1. Ni4Pt5 (P1, No. 1): DFT (r2SCAN) elastic constant (C45) -22.1 GPa, elastic constant (C46) 12.7 GPa, elastic constant (C56) 1.1 GPa